DFT results

Within BEEF-vdW on rev-vdW-DF2 geometries, an ordered monolayer of the phosphonic acid C6H6F9O3P (R-PO(OH)2 → RPO3H* + ½ H2, R = 1H,1H,2H,2H-perfluorohexyl) on bare Cu(111) surface (remark: not checked against measurements; a small difference, which magnifies errors) is found to have a differential reaction energy per molecule from 2.60 to 3.04 molecules/nm² (negative = favorable) of -3.1 eV and a differential reaction energy per molecule from 3.04 to 3.64 molecules/nm² (negative = favorable) of -1.1 eV.